Computed values

1. bare MgO(100), one impact of a neutral 50 eV Ar atom, incident along the normal, aimed at a point 0.1 Å from the middle of the widest gap between the top atoms, on a line that passes 1.40 Å from O at the top and 1.45 Å from Mg at the top, slab at 0 K: RPBE molecular dynamics (remark: not checked against measurements; one trajectory, not a mean) number of bonds of the slab remaining broken among retained atoms, after relaxation 0.00
2. monolayer of MoS2, one impact of a neutral 25 eV F atom, incident along the normal, on a line that passes 1.44 Å from S at the top and 1.89 Å from S at the top, slab at 0 K: r2SCAN molecular dynamics (remark: not checked against measurements; one trajectory, not a mean) number of unhealed bond breaks in the slab 0.00